r2SCAN-D4//ωB97X-D3(BJ) gives the gas-phase dissociative electron attachment e⁻ + n-C3F7OCH3 → C2F5 + CH3OCF2⁻ (rearranged) (parent molecule: heptafluoropropyl methyl ether) (remark: not checked against measurements) a thermochemical onset at 0 K of -0.24 eV.
DD-PBE0 on HSE06 geometries gives a tantalum interstitial defect in monoclinic HfO₂ (charge -2, spin 1/2, about C1 symmetry, nucleus: O with 4 Hf at 2.16 to 2.25 Å, 3.06 Å from the atom with the most spin) (remark: this charge is never the stable one) an isotropic part of the ¹⁷O hyperfine tensor of -52.8 MHz, an anisotropic ¹⁷O hyperfine coupling constant b (A∥ = a + 2b) of -8.34 MHz, a CQ(¹⁷O) of -0.70 MHz and a Voronoi spin population of the atom of 0.092 electrons.
rev-vdW-DF2//r2SCAN+rVV10 gives the reaction H* + H* → H2(g) (recombinative desorption) at the two atoms of one dimer (Si-H and Si-H) on H-covered Si0.75Ge0.25(001)-2×1 (2.41 nm² cell) (remark: not checked against measurements; one random arrangement of the alloy) an energy change of reaction, final state = separated products of 1.91 eV, a reaction energy to the adsorbed products, before desorption of 1.86 eV and an E_des (product) of 0.05 eV.
rev-vdW-DF2//r2SCAN+rVV10 predicts that the reaction O(g) → O(surface) on MoS₂ nanosheet one layer thick, carrying 11.5 O adatoms per square nanometre (surface unit cell of 1.40 nm²) (remark: not checked against measurements; a rebuilt layer, which a real surface needn't reach) has a mean ΔE_rxn from zero up to this coverage of -4.29 eV.
ωB97M-V//PBE0-D3(BJ) predicts that gaseous MoHI3 has a spin multiplicity of the lowest-energy spin state of 3.
r2SCAN-D4/SMD//B3LYP-D4 gives Si-Si bond cleavage in Si(SiH₃)₂(OH)-SiH₃ (a cluster model of silicon) by HF in aqueous solution (1 further explicit water, etchant at 1 mol/L, associative path) (remark: this method missed its lab check; no saddle was found, so a constrained structure stands in for it) a G(TS2) − G(separated reactants) for Si–Si cleavage with H transfer at 25 °C of 140.6 kJ/mol.
CCSD(T)//PBE0-D3(BJ) gives the gas-phase reaction YCp3(SMe2) → YCp3 + Me2S (remark: not checked against measurements) a bond-breaking enthalpy at 298 K of 66.3 kJ/mol.
r2SCAN+rVV10 predicts that N₂ on Si(100)-(2×1) where every dimer carries one OH on one atom and one H on the other, the OH always on the same side of the row (associative (non-dissociative) adsorption at 0.85 nm⁻²) (remark: not checked against measurements) has an adsorption energy, defined as E(adsorbate/surface) − E(surface) − E(free adsorbate) of -0.13 eV.
CCSD(T)//PBE0-D3(BJ) gives the gas-phase reaction Fe(EtCp)2 → Fe(EtCp) + EtCp (remark: not checked against measurements; a ground state's spin is unsure) a bond-breaking enthalpy at 298 K of 493.1 kJ/mol.
ωB97M-V/C-PCM//B3LYP-D4 with no outer waters predicts that the aqueous equilibrium [WF5(H2O)] + F⁻ ⇌ [WF6]⁻ + H2O (remark: the same calculation in ωB97M-V/SMD missed its lab check) has a log10 of the stability constant at 25 °C of 26.9.
r2SCAN-D4/SMD//B3LYP-D4 gives the aqueous cleavage of the Si-O bond of Si(NHSiH3)2(OH)-OSiH3 (a cluster model of silicon oxynitride) by H3PO4 (3 further explicit waters, etchant at 1 mol/L, associative path) (remark: this method missed its lab check) a G_rel of the 3rd intermediate (adduct, T = 25 °C, zero at isolated reactants) of 16.6 kJ/mol, a ΔG(TS4) vs. separated reactants (2 H transfers, 25 °C) of 19.1 kJ/mol, a Gibbs free energy of the fourth intermediate (adduct) relative to the separated reactants at 25 °C of 7.0 kJ/mol, a Gibbs energy of the fifth transition state relative to the separated reactants (Si-O breaks and H transfer, 25 °C) of 57.2 kJ/mol and a ΔG of the product complex vs. separated reactants (25 °C) of 20.8 kJ/mol.
HSE06 on r2SCAN geometries gives an O atom (bonded to 1 In, 2 Ga and 1 Zn; 2.88 Å from the defect) at an O vacancy holding one H (charge +1; as H on metal; the missing O was bonded to 1 In, 1 Ga and 2 Zn; nearest metals Zn at 1.7 Å, Zn at 1.8 Å, Ga at 2.1 Å, In at 3.0 Å and Zn at 3.2 Å) in amorphous InGaZnO4 (cooled at 3 K/ps) (remark: such values missed their lab check; a learned potential made the glass; includes a lasting rearrangement of the glass) a NQCC C_Q for ¹⁷O of -2.38 MHz.
LAK on r2SCAN geometries gives an O atom (bonded to 3 In and 1 Ga at 1.86 to 2.32 Å) in a-In–Ga–Zn–O with cation ratio In:Ga:Zn = 10:1:1 (pristine, quenched model 1) (remark: such values missed their lab check; a learned potential made the glass) a NQCC C_Q for ¹⁷O of -2.42 MHz.
r²SCAN gives amorphous Ir45Ta55 (remark: not checked against measurements; a learned potential made the glass) a density of 18.39 g/cm³ and a rough bulk modulus of 260 GPa.
r2SCAN+rVV10//rev-vdW-DF2 predicts that the reaction dmpd* → CH3C(CH2)CHC(CH2)CH2* + H* on Ru(10-15) (dmpd: 2,4-dimethylpentadienyl) (remark: not checked against measurements) has a reaction energy for separately adsorbed reactants and products of -0.17 eV.
CCSD(T)//PBE0-D3(BJ) predicts that the gas-phase reaction P(OMe)3 → PH(OMe)2 + HCHO (remark: not checked against measurements) has a HTS − H_reactants at 298 K, single step of 277.0 kJ/mol.